{"compound": "HfTiNi4", "space_group": "F-43m", "method": "r2SCAN meta-GGA", "remark": "metallic, and in good metals electrons carry most of the heat", "bulk/shear modulus ratio": 2.39, "longitudinal elastic wave velocity (vl) [km/s]": 5.56, "vt [km/s]": 2.88, "Debye velocity [km/s]": 3.22, "Debye temperature (ΘD) [K]": 410, "amorphous limit of the lattice thermal conductivity [W/mK]": 1.1}
{"compound": "SrCaZnSbAs", "space_group": "Cmc21", "method": "r2SCAN+rVV10 shifted to the HSE06 gap", "a-axis refractive index at 589 nm": 3.76, "nb(589 nm)": 3.82, "refractive index nc at 589 nm": 3.53}
{"compound": "PuCl4", "space_group": "P2/c", "method": "r2SCAN+rVV10", "ΔE_hull [meV atom⁻¹]": 79, "atomization energy per atom [eV per atom]": 3.86, "theoretical density [g/cc]": 4.29, "formation energy with SOC [eV per atom]": -2.100}
{"compound": "RbYbS2", "space_group": "R-3m", "method": "r2SCAN+rVV10", "ħω_p [eV]": 0.71, "r.m.s. Fermi speed [×10⁵ m/s]": 1.06, "λ × ρ0 [×10⁻¹⁶ Ω m²]": 146, "minimum plasma frequency [eV]": 0.25, "ωp,max [eV]": 0.85, "figure of merit ρλ along the optimal transport axis [×10⁻¹⁶ Ω m²]": 105}
{"compound": "Sr3Au2Ge4", "space_group": "C2/m", "method": "r2SCAN meta-GGA", "C11 [GPa]": 88.8, "C12 [GPa]": 37.8, "C13 [GPa]": 38.1, "C22 [GPa]": 128, "C23 [GPa]": 43.3, "C33 [GPa]": 101}
{"compound": "SrPd2Ag", "space_group": "R-3m", "method": "r2SCAN meta-GGA", "unscreened free-electron (Drude) plasma energy [eV]": 3.43, "first (lowest) plasmon energy [eV]": 7.14, "LSPR quality factor −ε′/ε″ (λ = 633 nm)": 0.16, "αs (opaque sample) [%]": 45, "daylight transmittance of a 10 nm film [%]": 26, "width of the photon-energy range with hyperbolic dispersion [eV]": 0.00}
{"compound": "Pd9Cu2Zn", "space_group": "P4/mmm", "method": "r2SCAN meta-GGA", "unscreened free-electron (Drude) plasma energy [eV]": 5.97, "smallest principal Drude plasma energy ħω_p [eV]": 5.77, "LSPR quality factor −ε′/ε″ (λ = 633 nm)": 0.71, "αs (opaque sample) [%]": 27, "daylight transmittance of a 10 nm film [%]": 25, "width of the photon-energy range with hyperbolic dispersion [eV]": 0.00}
{"compound": "CuNpI6", "space_group": "C2/m", "method": "r2SCAN+rVV10", "hole mass 2° off [101] [m0]": 0.91, "b-axis hole effective mass [m0]": 4.5, "hole mass 2° off [10−1] [m0]": 17}